Crystal & Symmetry & System & Functional & Remark & b(⁹¹Zr) (axial hf coupling, A∥ = a + 2b) [MHz] \\
\hline
monoclinic zirconia & P2_1/c & point defect Co_Zr, charge +1, spin 2, about C1 symmetry, nucleus: Zr with 7 O at 2.04 to 2.28 Å, 3.15 Å from the atom with the most spin & r2SCAN on HSE06 geometries & hardly checked against measurements for such a metal; a lower, rearranged state exists; the ground state is unsure; the isotropic part lacks core polarization; in a test radical the isotropic part was over 25% off the all-electron value & -0.76 \\